First-principles data

r2SCAN+rVV10 predicts that a free-standing (111) film of 5 cation layers cut from monoclinic (P21/c) HfO2 (with 2 × (O replaced by 2 F) on each face per 49 Å² cell) (remark: not checked against measurements) has a layer-resolved ECoN averaged over both slab faces, cation layer 1 from the surface of 6.0, a layer-resolved ECoN averaged over both slab faces, cation layer 2 from the surface of 6.7 and a layer-resolved ECoN averaged over both slab faces, cation layer 3 from the surface of 6.8. r2SCAN+rVV10 predicts that a free-standing (111) film of 5 cation layers cut from polar orthorhombic (Pca21) Hf0.5Zr0.5O2 (polar axis c, Hf and Zr in alternate planes, with 4 H2O taken up on each face per 45 Å² cell) (remark: not checked against measurements) has a layer-resolved ECoN, cation layer 1 from the positive (P+) polar surface of 6.4, a layer-resolved ECoN, cation layer 2 from the positive (P+) polar surface of 6.5, a layer-resolved ECoN, cation layer 3 from the positive (P+) polar surface of 6.6, a layer-resolved ECoN, cation layer 4 from the positive (P+) polar surface of 6.6 and a layer-resolved ECoN, cation layer 5 from the positive (P+) polar surface of 6.6.